Simulation summary

La$_{3}$Pt$_{4}$ (space group R$\bar{3}$, no. 148) by r2SCAN => net magnetic moment μ 0.00 μB/atom
TlSr2F2 (space group I4/mmm) by r2SCAN+rVV10 => net magnetic moment μ 0.00 μB/atom
Mg5HgGa3Al (space group P4mm) by r2SCAN => net magnetic moment μ 0.00 μB/atom
K2CrAs (space group Cmcm) by r2SCAN+rVV10 => net magnetic moment μ 0.00 μB/atom
Sr3BiCuSnTe6 (space group P63) by r2SCAN => net magnetic moment μ 0.00 μB/atom
TaO(AsO$_{4}$) (space group Cc, no. 9) by r2SCAN => net magnetic moment μ 0.00 μB/atom
BeInAlTe4 (space group I-4) by r2SCAN+rVV10 => net magnetic moment μ 0.00 μB/atom
ordered KSn$_{0.5}$Ge$_{0.5}$H$_{3}$ (space group P2$_{1}$/m, no. 11) by r2SCAN+rVV10 => net magnetic moment μ 0.00 μB/atom
Ti$_{2}$H$_{3}$ (space group P4$_{2}$/mcm, no. 132) by r2SCAN => net magnetic moment μ 0.00 μB/atom
ScBr$_{2}$ (space group P$\bar{3}$m1, no. 164) by r2SCAN+rVV10 => net magnetic moment μ 0.00 μB/atom
Hf$_{2}$NbN$_{3}$ (space group R3m, no. 160) by r2SCAN => net magnetic moment μ 0.00 μB/atom
magnesium boron nitride (space group P6$_{3}$/mmc, no. 194) by HSE06 => net magnetic moment μ 0.00 μB/atom